* amorphous InGaZnO4 (cooled at 3 K/ps), In atom (with a share of the trapped electrons; neighbours O at 2.13, 2.23, 2.38 and 2.46 Å; nearest metal Ga at 3.14 Å; 3.99 Å from the defect) at interstitial H (charge -1; as a hydroxyl; nearest metals Zn at 2.4 Å, Ga at 2.5 Å, In at 2.6 Å, In at 2.7 Å and Zn at 3.0 Å): r2SCAN ΔSCF (remark: not checked against measurements; a learned potential made the glass; it may ionize in a larger cell; metals trap two of the electrons, and in HSE06 such forms are almost never as stable as charge +1; includes a lasting rearrangement of the glass; without the cell's charged background, about 0.2 eV higher per unit of positive charge) core-level In 3d binding-energy shift (relative to its element's mean in the defect-free film) -0.77 eV